Calculated properties

Formula; System; Method; Remark; Result
HF2⁻-mediated cleavage of the Si-O bond of Si(OH)3-OH in water; extra explicit waters: 6, etchant: 1 M, mechanism: associative; ωB97M-V/SMD//B3LYP-D4; this method missed its lab check; "Δ‡G at 25 °C (greatest increase from the reactants or any preceding local minimum) 53.0 kJ/mol; common logarithm of the transition-state theory (TST) rate per bond per second in 1 molar etchant at 25 °C 3.5; per-bond log_10(k_TST/L mol⁻¹ s⁻¹) at 25 °C in the dilute limit 3.5"
reaction in which H2O2 in water oxidizes the gallium–arsenic bond of the GaAs model cluster Ga(OH)2(H2O)-AsH2; 1 further explicit water, etchant at 1 mol/L, a second alternative to the lowest path found, multistep oxidation; ωB97M-V/C-PCM//B3LYP-D4; "this method missed its lab check; probably too high, as this functional overestimates saddles with a long O-O bond; the metal has fewer neighbors than in many solids, so may react far more easily than its film; the metal may hold too few waters; ωB97M-V's barriers on metals are below measured ones"; Δ‡G at 25 °C (greatest increase from the reactants or any preceding local minimum) 122.6 kJ/mol
hydrolytic cleavage of the B–N bond of the BN cluster B(NH2)2-NHB(NH2)2 in aqueous solution, aided by H3PO4; etchant conc. 1 M, 3 added explicit waters, 2nd alternate to the lowest path located, associative type; ωB97M-V/SMD//B3LYP-D4; this method missed its lab check; Δ‡G at 25 °C (greatest increase from the reactants or any preceding local minimum) 70.5 kJ/mol
the aqueous cleavage of the Ge-Se bond of GeH2(OH)-SeGeH3 (a cluster model of GeSe) by H3PO4; 3 further explicit waters, etchant at 1 mol/L, direct path with no adduct; r2SCAN-D4/SMD//B3LYP-D4; "this method missed its lab check; rough, as its top isn't a saddle"; "Δ‡G at 25 °C (greatest increase from the reactants or any preceding local minimum) 73.4 kJ/mol; common logarithm of the transition-state theory (TST) rate per bond per second in 1 molar etchant at 25 °C -0.1"
the aqueous oxidation of the Si-H bond of Si(SiH3)3-H (a cluster model of silicon) by HO2⁻; 6 further explicit waters, etchant at 1 mol/L, one-step oxidation; r2SCAN-D4/SMD//B3LYP-D4; this method missed its lab check; "Δ‡G at 25 °C (greatest increase from the reactants or any preceding local minimum) 54.6 kJ/mol; common logarithm of the transition-state theory (TST) rate per bond per second in 1 molar etchant at 25 °C 3.2"
Si-O bond breaking by H2PO4⁻ (aqueous, SiO_xN_y cluster model Si(NH2)2(OH)-OSiH3); extra explicit waters: 3, etchant: 1 M, mechanism: associative; LC-ωPBE-D3(BJ)/SMD//B3LYP-D4; "this method missed its lab check; probably overstates the barrier, as another protonated group would leave first"; "Gibbs free energy barrier at 25 °C (largest rise from the reactants or any preceding minimum, including off-path minima) 62.5 kJ/mol; common logarithm of the transition-state theory (TST) rate per bond per second in 1 molar etchant at 25 °C 1.8"
the aqueous cleavage of the W-O bond of WO2(OH)-OWO2OH (a cluster model of WO3) by H2PO4⁻; 3 further explicit waters, etchant at 1 mol/L, a path on which the metal first binds the new group; PBE0-D3(BJ)/SMD//B3LYP-D4; "this method missed its lab check; the metal has fewer neighbors than in many solids, so may react far more easily than its film; the metal may hold too few waters; ωB97M-V's barriers on metals are below measured ones; forms with a further bridge, which can be much lower, were left out"; "Δ‡G at 25 °C (greatest increase from the reactants or any preceding local minimum) 52.4 kJ/mol; common logarithm of the transition-state theory (TST) rate per bond per second in 1 molar etchant at 25 °C 3.6"
cleavage of the Si–Si bond in the Si cluster model SiF3-SiH2F by aqueous OH⁻; 1 M etchant, 3 more waters treated explicitly, associative channel, distinct from the lowest-lying path found; ωB97M-V/C-PCM//B3LYP-D4; "this method missed its lab check; rough, as a constrained structure stands in for a saddle"; Δ‡G at 25 °C (greatest increase from the reactants or any preceding local minimum) 78.9 kJ/mol